Calculated properties

r2SCAN+rVV10 gives AlCNSi in Pmn21 a density of 3.25 g cm⁻³, a formation energy ΔE_cp relative to the most competing phases of 53 meV atom⁻¹ and an energy of cohesion of 6.21 eV/atom. r²SCAN gives Ba11Bi14Cd8 in C2/m a density of 7.28 g cm⁻³, a formation energy ΔE_cp relative to the most competing phases of 4 meV atom⁻¹, an energy of cohesion of 2.74 eV/atom and an electronic density of states at the Fermi level N(E_F) of 0.11 per eV per atom. r2SCAN+rVV10 predicts that Hg2MgSe3 in Imm2 has a density of 6.56 g cm⁻³, a formation energy ΔE_cp relative to the most competing phases of 34 meV atom⁻¹ and an energy of cohesion of 2.51 eV/atom. r²SCAN predicts that CoMoSi in Pnma has a density of 8.13 g cm⁻³, a formation energy ΔE_cp relative to the most competing phases of 19 meV atom⁻¹, an energy of cohesion of 5.41 eV/atom and an electronic density of states at the Fermi level N(E_F) of 0.52 per eV per atom. r2SCAN+rVV10 predicts that NaSrHg in I4/mmm has a density of 5.33 g cm⁻³, a formation energy ΔE_cp relative to the most competing phases of 43 meV atom⁻¹, an energy of cohesion of 1.62 eV/atom and an electronic density of states at the Fermi level N(E_F) of 0.44 per eV per atom. r2SCAN+rVV10 gives Tl2BaTe2 in R-3m a density of 6.97 g cm⁻³, a formation energy ΔE_cp relative to the most competing phases of 19 meV atom⁻¹ and an energy of cohesion of 3.42 eV/atom. When AlCo (Pm-3m) is measured, the density is 6.14 g/cm³ (B2, from lattice parameters). r²SCAN gives B2 AlCo in Pm-3m a density of 6.27 g cm⁻³, a formation energy ΔE_cp relative to the most competing phases of -98 meV atom⁻¹, an energy of cohesion of 4.70 eV/atom and an electronic density of states at the Fermi level N(E_F) of 0.18 per eV per atom. r²SCAN predicts that Zn2TeO5 in C2/c has a density of 6.29 g cm⁻³, a formation energy ΔE_cp relative to the most competing phases of 20 meV atom⁻¹ and an energy of cohesion of 3.80 eV/atom. PBEsol predicts that Ge2RuY3 in Pnma has a density of 6.38 g cm⁻³, a formation energy ΔE_cp relative to the most competing phases of 36 meV atom⁻¹ and an electronic density of states at the Fermi level N(E_F) of 0.68 per eV per atom. r²SCAN gives Fe5Mn2 in P-1 a density of 7.46 g cm⁻³, a formation energy ΔE_cp relative to the most competing phases of 112 meV atom⁻¹, an energy of cohesion of 4.14 eV/atom and an electronic density of states at the Fermi level N(E_F) of 0.72 per eV per atom. r²SCAN gives AlIn2P3 in I-4m2 a density of 4.06 g cm⁻³, a formation energy ΔE_cp relative to the most competing phases of 15 meV atom⁻¹ and an energy of cohesion of 3.58 eV/atom. r²SCAN predicts that Ba2CaWO6 in I4/m has a density of 6.66 g cm⁻³, a formation energy ΔE_cp relative to the most competing phases of -70 meV atom⁻¹ and an energy of cohesion of 6.18 eV/atom. r2SCAN+rVV10 predicts that Ga2SeSi in I-42d has a density of 4.47 g cm⁻³, a formation energy ΔE_cp relative to the most competing phases of 42 meV atom⁻¹ and an energy of cohesion of 3.69 eV/atom. r2SCAN+rVV10 gives Ti4CN in Imma a density of 4.72 g cm⁻³, a formation energy ΔE_cp relative to the most competing phases of 38 meV atom⁻¹, an energy of cohesion of 6.47 eV/atom and an electronic density of states at the Fermi level N(E_F) of 0.49 per eV per atom. r²SCAN predicts that AuGeNa in Imm2 has a density of 8.07 g cm⁻³, a formation energy ΔE_cp relative to the most competing phases of -46 meV atom⁻¹, an energy of cohesion of 3.12 eV/atom and an electronic density of states at the Fermi level N(E_F) of 0.26 per eV per atom. r²SCAN predicts that PtRhSr4 in C2/c has a density of 5.54 g cm⁻³, a formation energy ΔE_cp relative to the most competing phases of 11 meV atom⁻¹, an energy of cohesion of 3.50 eV/atom and an electronic density of states at the Fermi level N(E_F) of 0.44 per eV per atom.